{"formula": "Al₅Ga₂RbO₂N₆", "sg": "Cmc2₁, #36", "xc": "r2SCAN+rVV10", "density [g/cm^3]": 4.24, "formation energy with respect to competing phases [meV/atom]": 63, "atomisation energy per atom [eV/atom]": 5.42}
{"formula": "SmAgTe2", "sg": "P3m1", "xc": "r2SCAN+rVV10", "density [g/cm^3]": 6.61, "formation energy with respect to competing phases [meV/atom]": 38}
{"formula": "Ti₂La₃N₆", "sg": "I4/mmm, #139", "xc": "DFT (r2SCAN)", "density [g/cm^3]": 6.19, "formation energy with respect to competing phases [meV/atom]": -62, "atomisation energy per atom [eV/atom]": 6.17, "DOS(E_F) [per eV per atom]": 0.24}
{"formula": "LiAu14Zn10In3", "sg": "P63/mmc", "xc": "DFT (r2SCAN)", "density [g/cm^3]": 13.11, "formation energy with respect to competing phases [meV/atom]": 9, "DOS(E_F) [per eV per atom]": 0.24}
{"formula": "Sn₂Rh₃Sc", "sg": "P6mm, #183", "xc": "DFT (r2SCAN)", "density [g/cm^3]": 8.55, "atomisation energy per atom [eV/atom]": 5.11, "DOS(E_F) [per eV per atom]": 0.275}
{"formula": "Ga₄IrRa", "sg": "Pmma, #51", "xc": "DFT-PBEsol", "density [g/cm^3]": 8.99, "DOS(E_F) [per eV per atom]": 0.35}
{"formula": "hexagonal-diamond Ge", "sg": "P63/mmc", "xc": "DFT (r2SCAN)", "density [g/cm^3]": 5.28, "formation energy with respect to competing phases [meV/atom]": 16, "atomisation energy per atom [eV/atom]": 3.86, "measured": "Ge (Fd-3m): cohesive energy = 376.6 kJ/mol (enthalpy of atomization); Ge (diamond cubic, Fd-3m): density = 5.323 g/cm³ (293 K)"}
{"formula": "NiBa₄O₅", "sg": "I4/m, #87", "xc": "DFT (r2SCAN)", "density [g/cm^3]": 6.16, "formation energy with respect to competing phases [meV/atom]": 250, "atomisation energy per atom [eV/atom]": 4.93}
{"formula": "ZrPt8Si4", "sg": "I4/mmm", "xc": "DFT (r2SCAN)", "density [g/cm^3]": 14.83, "atomisation energy per atom [eV/atom]": 5.98, "DOS(E_F) [per eV per atom]": 0.387}
{"formula": "PbTc₂Mo₇", "sg": "Cmcm, #63", "xc": "r2SCAN+rVV10", "density [g/cm^3]": 10.78, "formation energy with respect to competing phases [meV/atom]": 55, "atomisation energy per atom [eV/atom]": 5.79, "DOS(E_F) [per eV per atom]": 0.58}
{"formula": "Cd₂Ir₃P", "sg": "P4₁32, #213", "xc": "DFT (r2SCAN)", "density [g/cm^3]": 14.64, "formation energy with respect to competing phases [meV/atom]": 123, "atomisation energy per atom [eV/atom]": 4.63, "DOS(E_F) [per eV per atom]": 0.19}
{"formula": "Cs3Sc2AlF12", "sg": "P-1", "xc": "DFT (r2SCAN)", "density [g/cm^3]": 4.03, "formation energy with respect to competing phases [meV/atom]": 0, "atomisation energy per atom [eV/atom]": 5.15}
{"formula": "FeNbSb half-Heusler", "xc": "DFT (r2SCAN)", "density [g/cm^3]": 8.64, "formation energy with respect to competing phases [meV/atom]": -19, "atomisation energy per atom [eV/atom]": 4.80}
{"formula": "Ir₁₂Ta₃Ge₂", "sg": "C222, #21", "xc": "DFT-PBEsol", "density [g/cm^3]": 19.53, "formation energy with respect to competing phases [meV/atom]": 68, "DOS(E_F) [per eV per atom]": 0.47}
{"formula": "V₄KRb₃F₂₄", "sg": "R3̄, #148", "xc": "DFT (r2SCAN)", "density [g/cm^3]": 3.34, "formation energy with respect to competing phases [meV/atom]": 1, "atomisation energy per atom [eV/atom]": 4.42}
{"formula": "LiCaPO4", "sg": "I-4", "xc": "DFT (r2SCAN)", "density [g/cm^3]": 2.96, "formation energy with respect to competing phases [meV/atom]": 44, "atomisation energy per atom [eV/atom]": 5.50}
{"formula": "U₂KN₂Te₂", "sg": "I4/mmm, #139", "xc": "DFT (r2SCAN)", "density [g/cm^3]": 8.01, "formation energy with respect to competing phases [meV/atom]": -70, "atomisation energy per atom [eV/atom]": 5.25, "DOS(E_F) [per eV per atom]": 0.42}
{"formula": "Au₂Ni₉O₁₃", "sg": "Cm, #8", "xc": "DFT (r2SCAN)", "density [g/cm^3]": 7.40, "formation energy with respect to competing phases [meV/atom]": 67, "atomisation energy per atom [eV/atom]": 4.52, "DOS(E_F) [per eV per atom]": 0.30}
{"formula": "V2Ni7", "sg": "C2/m", "xc": "DFT (r2SCAN)", "density [g/cm^3]": 8.75, "formation energy with respect to competing phases [meV/atom]": 13, "atomisation energy per atom [eV/atom]": 4.84, "DOS(E_F) [per eV per atom]": 0.86}
{"formula": "ZnLi₂GeTe₄", "sg": "I4̄2m, #121", "xc": "r2SCAN+rVV10", "density [g/cm^3]": 4.75, "formation energy with respect to competing phases [meV/atom]": 31, "atomisation energy per atom [eV/atom]": 2.94}
{"formula": "InOs₃Sc₄", "sg": "Cmmm, #65", "xc": "DFT (r2SCAN)", "density [g/cm^3]": 10.18, "formation energy with respect to competing phases [meV/atom]": 26, "atomisation energy per atom [eV/atom]": 5.84, "DOS(E_F) [per eV per atom]": 0.45}
{"formula": "RhSrGe₃", "sg": "P4/nmm, #129", "xc": "DFT (r2SCAN)", "density [g/cm^3]": 6.53, "formation energy with respect to competing phases [meV/atom]": 162, "atomisation energy per atom [eV/atom]": 4.22, "DOS(E_F) [per eV per atom]": 0.36}
{"formula": "In₄AsSe₃", "sg": "I4/mmm, #139", "xc": "r2SCAN+rVV10", "density [g/cm^3]": 6.66, "formation energy with respect to competing phases [meV/atom]": 80, "atomisation energy per atom [eV/atom]": 3.22, "DOS(E_F) [per eV per atom]": 0.33}
{"formula": "SnAl₃MgN₅", "sg": "C222₁, #20", "xc": "DFT (r2SCAN)", "density [g/cm^3]": 4.18, "formation energy with respect to competing phases [meV/atom]": 59, "atomisation energy per atom [eV/atom]": 5.09}